Computed values

Formula, System, Method, Remark, Binding energy Eb of the gallium 2p3/2 level with respect to the vacuum level of the surface without adsorbates (calibrated to one measured line) [eV]
hydroxyl-covered β-Ga2O3(010) slab with 5.8 terminal and 5.8 bridging OH per nm² of surface, "surface Ga atom (bonded to 5 O, and to C of the adsorbate; 1.6 Å below the adsorbate-free surface's top heavy atom) beside the adsorbed product of the step O-GaMe2* → O-Ga(CH2)* + CH4 (earlier: GaMe3 binds at O-H and loses Me as CH4), adsorbate coverage of 0.73 per nm²", HSE06 ΔSCF on r2SCAN+rVV10 geometries, "its lab check passed, but had no case like this; its calibration, in a metal, may not carry over; the product may have lower forms", 1122.32